Simulation summary

formula; space group; functional; volume [Å³ per atom]
In2Ir3LiMg2; P-4m2; MACE-MPA-0 (machine-learned potential); 16.4